DFT results

compound & system & theory & remark & result \\
\hline
amorphous SiO2 with 4.1 OH per nm² & reaction O-[C3H9Si]* + Ru(dmpd)2 → O-Ru(dmpd)* + [C3H9Si]dmpd (Ru(dmpd)2 = bis(2,4-dimethylpentadienyl)ruthenium) at a full inhibitor layer of (dimethylamino)trimethylsilane (bound by SiMe3(NMe2) + H* → SiC3H9* + C2H7N; 2.8 per nm²), 1.45 nm² cell, gas at 10 Pa & transition-state theory on r²SCAN+rVV10 & not checked against measurements; from a constrained structure, not a true saddle; one patch of a glass that a learned potential made; the final products' energy is unknown; the slab has a lower form; with estimated vibrations & lg(r$_{net}$ / s⁻¹) per site, competing pathways excluded, T = 150 °C -51.3; lg(r$_{net}$ / s⁻¹) per site, competing pathways excluded, T = 250 °C -41.8; lg(r$_{net}$ / s⁻¹) per site, competing pathways excluded, T = 350 °C -35.3 \\
a-Si$_{3}$N$_{4}$ with an areal density of 4.3 per nm² for NH$_{2}$ and 4.3 per nm² for NH & reaction N-H* + Ru(tmm)(CO)3 → N-Ru(CO)3(tmm·H)* (Ru(tmm)(CO)3 = tricarbonyl(trimethylenemethane)ruthenium), lateral cell area 1.16 nm², under 10 Pa of gas & transition-state theory on HSE06-D3(BJ)//r²SCAN+rVV10 & r2SCAN+rVV10 missed its lab check on sticking probabilities; its edge-sharing tetrahedra may be unusually reactive; one patch of a glass that a learned potential made; the adsorbed and transition states count from slightly different forms of the surface; the product can fall back, so it assumes a further step that takes 1 s; the reference surface relaxed to a lower form; the saddle may be that of another motion; the slab has a lower form; with estimated vibrations & lg(r$_{net}$ / s⁻¹) per site, competing pathways excluded, T = 150 °C -8.6; lg(r$_{net}$ / s⁻¹) per site, competing pathways excluded, T = 250 °C -9.6; lg(r$_{net}$ / s⁻¹) per site, competing pathways excluded, T = 350 °C -10.2; lg(r$_{net}$ / s⁻¹) per site, competing pathways excluded, T = 450 °C -10.6 \\